Computed values

Q: What does r2SCAN+U+rVV10 give for VWCl6 (P-31m)?
A: The modulus of elasticity in shear is 7 GPa and the tensile modulus is 18 GPa.

Task: estimate the r2SCAN+U result for Bi7ScMo6O30 (R-3).
Answer: calculated smallest direct band-gap energy Eg,dir 3.09 eV

Q: What does r2SCAN give for LiLu2Mg2AsS4 (C2/m)?
A: The net spin moment is 0.00 μB per atom.

Task: estimate the r2SCAN result for the PrIr2Si2 (201) surface (P4/nmm).
Answer: work function Φ 3.89 eV

Task: estimate the r2SCAN+rVV10 result for HfSn2S4 (Pnma).
Answer: volume per atom 23.7 A^3/atom

Task: estimate the r2SCAN result for CaBeBCN (P4/mbm).
Answer: ρ 2.72 g/cc and energy above the convex hull of competing phases 14 meV per atom

Q: What does r2SCAN+U give for VWO4 (P-1) (gap: HSE06, wavelength: 589, thickness: 500)?
A: The calculated Kane parameter Ep for the transition across the lowest direct bandgap is 0.00 eV.

Q: What does r2SCAN give for V2Ir2Ge9 (Imm2)?
A: The ρ is 7.28 g/cc, the energy above the convex hull of competing phases is 80 meV per atom and the E_coh per atom is 4.68 eV atom⁻¹.